1. CInTi3 (Pm-3m, No. 221), lattice fixed to that of Sc3InC: AM05 computed bandgap energy 0.00 eV
2. AuInSe2 (P3m1, No. 156), lattice fixed to that of AuInS2: DFT-PBE computed bandgap energy 0.00 eV
3. Ga3Al2As3Sb2 (I-4m2), at 1.5 GPa: DFT-PBE ΔV/V0 -2.530 %
4. B3 AlP, biaxial ε∥ = +2%, (001) plane: DFT-PBEsol static εr 10.6; vs expt.: unstrained AlP (zincblende, F-43m): static permittivity = 9.8
5. Na2LiF3 (P-3m1), +2% biaxial strain in the (0001) plane, other dimensions held: DFT-PBE (remark: without LO-TO splitting) highest optical phonon frequency at Γ 458 1/cm
6. Pt2Se3Zn (P-3m1, No. 164): DFT-PBEsol DOS within ~0.4 eV of EF 0.156 states/eV per atom
7. TaSi3C4 (P3m1): GFN1-xTB (tight binding) K0 179 GPa
8. MnBr2 (C2/m), +4.5% shear strain between [010] and [001]: DFT-PBE net magnetic moment μ 0.00 μ_B/atom
9. SiSn (P63mc): GFN1-xTB (tight binding) relative energy vs. the P-3m1 polymorph 145.6 meV/atom
10. CaO2Pd (P4/mmm, No. 123): SevenNet-l3i5 (machine-learned potential) average volume per atom 13.3 Å3/atom
11. InGa2N3 (P3m1): MACE-MPA-0 (machine-learned potential) average volume per atom 13.0 Å3/atom
12. Au2Th (P6/mmm, No. 191), at a pressure of 3 GPa: rSCAN (remark: doubtful) mean Fermi velocity ⟨vF⟩ 4.798 10⁵ m/s